formula; symmetry; case; functional; remark; result
NaZn2AlSeS3; Cm; -; PBEsol; -; static εr 8.4
triclinic SbAlTe3; P-1; (001) surface plane, film 21.5 angstroms in thickness; HSE06; -; calculated bandgap 0.28 eV
tetragonal CaLa2CBi; P4/mmm; B_C, 25% B-doped; HISS; -; D(E) averaged from about 0.4 eV below to about 0.4 eV above EF 0.360 states/eV per atom
orthorhombic Ga3AlAs4; Fmm2; -; r2SCAN; -; V/N 22.8 Å3/atom
tetragonal TiV3N; P4/mmm; -; PBEsol+DMFT; -; "largest screened d-shell local moment in the paramagnetic phase 0.466 μB; max. d-shell μ_inst 2.052 μB; quasiparticle mass renormalization 1.396"
tetragonal Y4HfN5; I4/m; (110) surface plane, film 10.7 angstroms in thickness; r2SCAN; -; D(E) averaged from about 0.2 eV below to about 0.2 eV above EF 0.259 states/eV per atom
monoclinic EuAg4In8; C2/m; neutral V_In (site 3 of 4), 26-atom host supercell, chemical potentials taken from the elemental phases; r2SCAN; doubtful: it includes the strain energy of another functional's geometry; defect formation energy -0.09 eV
orthorhombic Cs2Mn3Te4; Ibam; -; r²SCAN+rVV10; not the ground state; maximum site-projected spin moment 4.588 μB